[r2SCAN+U+rVV10] tetragonal Cl6 Fe1 Li1 Rb2 [P4/mbm, tetragonal]: magnetization M = 0.00 μ_B/atom
[HSEsol] monoclinic Cl4 I1 K2 Pd1 [P21/c, monoclinic]: magnetization M = 0.00 μ_B/atom
[r2SCAN+rVV10] hexagonal cesium hexafluorovanadate(V) (CsVF6) [P63mc, hexagonal]: magnetization M = 0.00 μ_B/atom
[r2SCAN] K4ThO4 [C2/m]: magnetization M = 0.00 μ_B/atom